Calculated properties

Calculations on the reaction Mg-O + NH3 → Mg-NH2 + H-O of one molecule with one Mg-O bond in amorphous MgSiO3 (at one 2.09 Å bond picked as typical, with the attacked Mg bonded to 5 O, and the leaving O to 1 Si and 3 Mg at angles of 91°, 95° and 104° to the bond) with PBE0-D3(BJ) on r²SCAN+rVV10 geometries (remark: barely checked against measurements; a learned potential made the glass; other bonds change too; probably about 0.2 eV too low, to judge by coupled cluster on molecules; the search is unsure in glasses with a metal; a higher saddle may lie on the way) yield a saddle-point energy (isolated molecule + pristine glass taken as zero) of 2.32 eV.
With PBEsol on HSE06 geometries, we obtain for the silicon–lithium complex (SiGa–LiGa) in beta-Ga2O3 (space group C2/m) (charge +1, spin 1, on the Ga site with 4 O at a mean 1.84 Å and the Ga site with 4 O at a mean 1.84 Å, about C1 symmetry, nucleus: Si with 4 O at 1.61 to 1.67 Å, part of the defect, 3.52 Å from the atom with the most spin) (remark: the isotropic part lacks core polarization) a ²⁹Si isotropic hyperfine coupling constant of 0.21 MHz and an anisotropic ²⁹Si hyperfine constant b (A∥ = a + 2b) of -0.15 MHz.
With PBEsol on rescaled r²SCAN geometries, we obtain for a suspended (001)-oriented film, 2.95 nm in thickness, of NbAs (space group I4_1md) (non-symmetric slab, 20 layers of atoms, niobium-terminated upper face decorated with ordered fluorine adatoms at an areal density of 8.3 nm⁻²) (remark: not checked against measurements) a surface binding energy per adsorbed F atom with respect to ½ F2 (negative if favourable, not ZPE-corrected) of -4.55 eV.
With DFT (r2SCAN), we obtain for Ti on Zr's site in monoclinic ZrO2 (space group P21/c) (net spin 1 μB at charge -1 and 2 μB at charge -2) (remark: one charge would lose its carrier to a band; such energies were too low in their lab check) a vertical defect-to-conduction-band transition energy, initial charge -2 of 0.49 eV.
Calculations on an O atom (bonded to 1 Ga and 3 Zn; 3.27 Å from the defect) at interstitial H (charge -1; as H on metal; nearest metals Zn at 1.6 Å, Zn at 1.7 Å, Zn at 2.9 Å, Zn at 3.1 Å and Zn at 3.2 Å) in amorphous In-Ga-Zn oxide (In:Ga:Zn = 1:3:6) with DFT (r2SCAN) (remark: such values missed their lab check; a learned potential made the glass; usually not the lowest form at this charge; includes a lasting rearrangement of the glass) yield a NQCC C_Q for ¹⁷O of -1.81 MHz and an electric-field-gradient (EFG) asymmetry η of 0.81.
With RPBE//r²SCAN+rVV10, we obtain for the reaction O-V(C5H5)* + H2O → O-V(OH)* + CpH (co-reactant's ligand exchange; following O-H* + VCp2 → O-V(C5H5)* + CpH; the grafted V is bonded to one O and one OH of the surface) on alpha-cristobalite SiO2 (101) surface, single silanol coverage 4.9 /nm² (1.63 nm² surface cell) (remark: not checked against measurements) a reactant adsorption energy (negative if bound) of -0.36 eV, a reaction energy ΔE, separated reactants → separated products of 0.66 eV, a reaction energy at the most stable site found, from separated reactants to separated products of 0.65 eV, a reaction energy from separated reactants to adsorbed products, before desorption of 0.08 eV and a ΔE_des of the gaseous product of 0.58 eV.
Calculations on a surface Ta atom (bonded to 10 Ta, and to F of the adsorbate; level with the adsorbate-free surface's top heavy atom; one of 5 alike) beside reacted ClF3 (split into Cl (on Ta) and 3 × F (on Ta)) on adsorbate-free Ta (110) facet (coverage = 0.81/nm2) with PBEsol ΔSCF on r²SCAN+rVV10 geometries (remark: its lab check passed, but had no case like this; other products may be lower) yield a Ta 4f7/2 core-level binding energy relative to EF (calibrated against one experimental peak) of 22.12 eV and a ΔBE(Ta 4f7/2) vs. the substrate peak of 0.55 eV.
With r²SCAN+rVV10, we obtain for a (001)-oriented SrRuO3/P4mm-PbTiO3/SrRuO3 heterostructure with SrO-terminated electrodes under short-circuit boundary conditions (t = 17 cation planes, TiO2 termination, cubic SrRuO3 perovskite electrodes at the film's in-plane lattice constant, abrupt monodomain slab, complete Nb substitution of the film's top terminal cation plane, P away from the top) (remark: not checked against measurements; sensitive to the k-mesh; carriers spilled into the film in r2SCAN+rVV10, so barriers and fields reflect a pinned band edge, not the interface) an electric displacement at the centre of the film of 82.1 μC cm⁻².
With DFT (r2SCAN), we obtain for Cl impurity at the Sigma 11 (113) symmetric tilt boundary about [1-10] in fcc Ag (interstitial site of lowest energy, 1 impurity atom per 0.70 nm²) (remark: this method missed its lab check) an E_seg vs. substitutional solute in bulk Ag (E_seg < 0: segregation favored) of 1.09 eV.
With ωB97X-D3(BJ), we obtain for the product complex (PC) for the ligand exchange TaH(CH3)3Cl(g) + AlH3(g) → TaH2(CH3)3(g) + AlH2Cl(g) (singlet state) a relative entropy at 298 K and 1 bar (vs. separated reactants) of -153.2 J/(mol K), an additional inter-reactant Ta–Al bond distance of 2.70 Å, a Mayer bond order for the additional inter-reactant Ta-Al bond of 0.59, an additional inter-reactant Ta–H bond distance of 1.88 Å, a Mayer bond order for the additional inter-reactant Ta-H bond of 0.53 and an additional inter-reactant H–Al bond distance of 1.72 Å.
Calculations on a Zn atom (bonded to 5 O; to 4 O without the defect; 3.43 Å from the defect) at an O vacancy with one H 2.2 Å away (charge -1; as H on metal; the missing O was bonded to 1 In and 2 Ga; the metals nearest to the vacant site are Ga at 1.0 Å, Ga at 1.8 Å, In at 2.7 Å, In at 3.0 Å and Zn at 3.4 Å) in amorphous In-Ga-Zn oxide (In:Ga:Zn = 2:1:1) with HSE06 on r²SCAN geometries (remark: such values missed their lab check; a learned potential made the glass; metals trap two of the electrons, and in HSE06 such forms are almost never as stable as charge +1) yield a ⁶⁷Zn NMR quadrupolar coupling parameter C_Q of -29.5 MHz.
Calculations on *CH3N(CH2)CH3 → *CH3N(CH)CH3 + *H on the Al/Ru-terminated RuAl(110) facet with harmonic transition-state theory on optB88-vdW//rev-vdW-DF2 (remark: the same calculation in rev-vdW-DF2 missed its lab check on barriers) yield a decadic logarithm of the forward rate coefficient in s⁻¹ at 200 °C of 11.1, a decadic logarithm of the forward rate coefficient in s⁻¹ at 300 °C of 11.5, a decadic logarithm of the forward rate coefficient in s⁻¹ at 400 °C of 11.7 and a log10 of the reverse reaction rate per site in s⁻¹ at unit coverages and 300 °C of 7.3.